{"compound": "film of face-centered cubic Au(111) on trigonal Tm2O2S(0001)", "method": "r²SCAN+rVV10", "remark": "this method failed a lab check: work of separation", "ideal work of separation (W_sep) [J/m²]": 0.738}
{"compound": "film of NaCl-type PaAs(100) on cubic BP(100)", "method": "r²SCAN+rVV10", "minimum distance across the interface d_min [Å]": 2.11, "interfacial dipole [eV]": -1.32}
{"compound": "hexagonal SrAs(10-10) on top of tetragonal CuInS2(101)", "method": "r²SCAN+rVV10 with HSE06 band edges", "valence band offset of SrAs with respect to CuInS2 [eV]": 0.393, "conduction band offset of SrAs with respect to CuInS2 [eV]": -0.224}
{"compound": "film of hexagonal MoSe2(0001) on trigonal CaMg2Sb2(0001), lattice match 2", "method": "r²SCAN+rVV10", "ideal work of separation (W_sep) [J/m²]": 0.425, "minimum distance across the interface d_min [Å]": 2.77, "interfacial dipole [eV]": 0.548}
{"compound": "4H-SiC with an amorphous LaYO3 overlayer", "method": "r²SCAN", "remark": "a learned potential made the glass", "insulator density [g/cc]": 5.47, "ion-clamped dielectric constant of the insulator": 3.93}
{"compound": "Y2ZrN3", "space_group": "P-3m1", "system": "partner: Cu(001)", "method": "r²SCAN", "work of adhesion at the interface with Cu(001) calculated with the r2SCAN functional [J/m²]": 1.63}
{"compound": "2D heterostructure Mo0.25W0.75S2/PtSeS", "method": "HSE06 with r²SCAN's spin-orbit shift", "calculated bandgap of PtSeS [eV]": 2.11, "calculated bandgap of Mo0.25W0.75S2 [eV]": 2.05}
{"compound": "PtS2 on HfS2", "method": "r²SCAN+rVV10 with HSE06 band edges", "conduction band offset of PtS2 with respect to HfS2 [eV]": 0.580}
{"compound": "YSc0.25In0.75O3/NaTa0.75Sb0.25O3 on Sr0.5Pb0.5TiO3(001)", "method": "a dielectric-dependent hybrid+SOC", "remark": "this method failed a lab check: barrier for electrons", "conduction band offset of NaTa0.75Sb0.25O3 with respect to YSc0.25In0.75O3 [eV]": -1.65}
{"compound": "Mg3Se2S", "space_group": "Cmc21", "method": "HSE", "Nv*K* (electrons, HSE06)": 1, "HSE06 electron effective mass along the lightest direction [m₀]": 0.22, "HSE06 electron effective mass along the heaviest direction [m₀]": 0.24, "smallest HSE06 direct gap between the first and second conduction bands near the band edge [eV]": 1.21, "assured Nv*K* for electrons (HSE06)": 1, "assured HSE06 electron DOS effective mass [m₀]": 0.23}
{"compound": "film of monoclinic Bi2Se3O10(100) on cubic InP(111)B", "method": "r²SCAN+rVV10", "ideal work of separation (W_sep) [J/m²]": 0.914, "minimum distance across the interface d_min [Å]": 1.55, "interfacial dipole [eV]": -0.0336}
{"compound": "SiC(110) [F-43m] on top of monoclinic Nb2O5(100)", "method": "r²SCAN+rVV10 with HSE06 band edges", "valence band offset of SiC with respect to Nb2O5 [eV]": 1.86, "conduction band offset of SiC with respect to Nb2O5 [eV]": -0.0238}
{"compound": "P6222 TaGe2(10-10) on P-1 HfZrO4(101) [baddeleyite (-101)]", "method": "r²SCAN+rVV10 with HSE06 band edges", "remark": "this method failed a lab check: a barrier's change between two metals on one substrate", "n-type Schottky barrier [eV]": 1.34, "p-type Schottky barrier [eV]": 4.03}
{"compound": "2D heterostructure Mo0.5W0.5Te2/InSe", "method": "HSE06 with r²SCAN's spin-orbit shift", "calculated bandgap of InSe [eV]": 2.39, "calculated bandgap of Mo0.5W0.5Te2 [eV]": 1.29}
{"compound": "film of full-Heusler Co2FeSi(100) on L12-ordered CuAu3(100), lattice match 2", "method": "r²SCAN+rVV10", "ideal work of separation (W_sep) [J/m²]": 4.24, "minimum distance across the interface d_min [Å]": 2.60, "Φ(Co2FeSi) − Φ(CuAu3) [eV]": -0.715}
{"compound": "ZnS(110) covered by ZrC", "method": "r²SCAN", "interfacial energy [J/m²]": 0.599}